- Cu₂Rb₂SSe (space group P-6m2, no. 187): HSE06 computed minimum direct band gap 1.24 eV, computed Eg^SOC 1.20 eV